With r2SCAN+rVV10 with HSE06 band edges, we obtain for CaF2(110)/Y2MoO6(100) a valence band lineup (CaF2 measured from Y2MoO6) of -3.83 eV and a conduction band lineup (CaF2 measured from Y2MoO6) of 2.33 eV.

With r2SCAN+rVV10 with HSE06 band edges, we obtain for cubic CdS(110)/ZnTe(110) a valence band lineup (CdS measured from ZnTe) of -1.27 eV and a conduction band lineup (CdS measured from ZnTe) of -1.20 eV.

Calculations on Ge(110)/ZnSnP2(110) with r2SCAN+rVV10 with HSE06 band edges yield a valence band lineup (Ge measured from ZnSnP2) of 0.908 eV and a conduction band lineup (Ge measured from ZnSnP2) of -0.138 eV.

Calculations on Fm-3m CaTe(100) on P63/mmc MoTe2(0001) with r2SCAN+rVV10 with HSE06 band edges yield a valence band lineup (CaTe measured from MoTe2) of 0.413 eV and a conduction band lineup (CaTe measured from MoTe2) of 1.23 eV.

Calculations on F-43m BN(110) on F-43m YNiBi(110) with r2SCAN+rVV10 with HSE06 band edges yield a valence band lineup (BN measured from YNiBi) of -3.06 eV and a conduction band lineup (BN measured from YNiBi) of 2.52 eV.

With r2SCAN+rVV10 with HSE06 band edges, we obtain for SrF2(110)/SiGe(110), coincidence cell 2 a valence band lineup (SrF2 measured from SiGe) of -3.68 eV and a conduction band lineup (SrF2 measured from SiGe) of 4.38 eV.

With r2SCAN+rVV10 with HSE06 band edges, we obtain for SrCl2(111)/rhombohedral Al2O3(0001) a valence band lineup (SrCl2 measured from Al2O3) of -1.19 eV and a conduction band lineup (SrCl2 measured from Al2O3) of -2.74 eV.

Calculations on KHgF3(100)/MgTe(10-10) with r2SCAN+rVV10 with HSE06 band edges yield a valence band lineup (KHgF3 measured from MgTe) of -1.34 eV and a conduction band lineup (KHgF3 measured from MgTe) of -2.29 eV.

With r2SCAN+rVV10 with HSE06 band edges, we obtain for NdN(100)/MgBe2N2(0001) (remark: 4f levels left out) a valence band lineup (NdN measured from MgBe2N2) of 1.03 eV and a conduction band lineup (NdN measured from MgBe2N2) of -3.90 eV.

Calculations on GaP(110)/SrTiN2(001), coincidence cell 2 with r2SCAN+rVV10 with HSE06 band edges yield a valence band lineup (GaP measured from SrTiN2) of -1.26 eV and a conduction band lineup (GaP measured from SrTiN2) of -0.964 eV.

With r2SCAN+rVV10 with HSE06 band edges, we obtain for Sb2Te3(0001)/ThO2(111) a valence band lineup (Sb2Te3 measured from ThO2) of 2.07 eV and a conduction band lineup (Sb2Te3 measured from ThO2) of -3.75 eV.

With r2SCAN+rVV10 with HSE06 band edges, we obtain for Li2Te(110)/CuGaSe2(110) a valence band lineup (Li2Te measured from CuGaSe2) of -0.415 eV and a conduction band lineup (Li2Te measured from CuGaSe2) of 1.14 eV.

Calculations on Fd-3m Ag2MoO4(110) on Fm-3m CaF2(110) with r2SCAN+rVV10 with HSE06 band edges yield a valence band lineup (Ag2MoO4 measured from CaF2) of 2.82 eV and a conduction band lineup (Ag2MoO4 measured from CaF2) of -3.18 eV.

Calculations on Bi2SiO5(110)/CuInS2(110) with r2SCAN+rVV10 with HSE06 band edges yield a valence band lineup (Bi2SiO5 measured from CuInS2) of -1.99 eV and a conduction band lineup (Bi2SiO5 measured from CuInS2) of 0.560 eV.

Calculations on Sr2PdO3(101)/WSe2(0001) with r2SCAN+rVV10 with HSE06 band edges yield a valence band lineup (Sr2PdO3 measured from WSe2) of 0.144 eV and a conduction band lineup (Sr2PdO3 measured from WSe2) of 0.759 eV.

With r2SCAN+rVV10 with HSE06 band edges, we obtain for ZnSe(110)/LaCuOSe(100), coincidence cell 2 a valence band lineup (ZnSe measured from LaCuOSe) of -0.897 eV and a conduction band lineup (ZnSe measured from LaCuOSe) of -1.18 eV.

With r2SCAN+rVV10 with HSE06 band edges, we obtain for Pm-3m KMnF3(111) on P63/mmc MoTe2(0001) a valence band lineup (KMnF3 measured from MoTe2) of -1.27 eV and a conduction band lineup (KMnF3 measured from MoTe2) of 2.60 eV.

With r2SCAN+rVV10 with HSE06 band edges, we obtain for InP(110)/PbZrO3(100), coincidence cell 2 a valence band lineup (InP measured from PbZrO3) of 0.677 eV and a conduction band lineup (InP measured from PbZrO3) of -1.47 eV.

Calculations on SrS(100)/BaSnO3(110), coincidence cell 4 with r2SCAN+rVV10 with HSE06 band edges yield a valence band lineup (SrS measured from BaSnO3) of 2.15 eV and a conduction band lineup (SrS measured from BaSnO3) of 2.98 eV.

Calculations on GaSb(110)/SrV2O6(001) with r2SCAN+rVV10 with HSE06 band edges yield a valence band lineup (GaSb measured from SrV2O6) of 3.25 eV and a conduction band lineup (GaSb measured from SrV2O6) of -0.342 eV.

Calculations on Fm-3m CsH(100) on P42/mnm SnO2(100) with r2SCAN+rVV10 with HSE06 band edges yield a valence band lineup (CsH measured from SnO2) of 3.12 eV and a conduction band lineup (CsH measured from SnO2) of 3.49 eV.

With r2SCAN+rVV10 with HSE06 band edges, we obtain for RuGe(100)/HgCdO2(11-1) a valence band lineup (RuGe measured from HgCdO2) of 1.47 eV and a conduction band lineup (RuGe measured from HgCdO2) of 0.166 eV.

With r2SCAN+rVV10 with HSE06 band edges, we obtain for RuAs2(010)/hexagonal MoTe2(0001) a valence band lineup (RuAs2 measured from MoTe2) of -0.134 eV and a conduction band lineup (RuAs2 measured from MoTe2) of -0.344 eV.

Calculations on ZnSe(110)/Sc4C3(110) with r2SCAN+rVV10 with HSE06 band edges yield a valence band lineup (ZnSe measured from Sc4C3) of -1.77 eV and a conduction band lineup (ZnSe measured from Sc4C3) of -0.397 eV.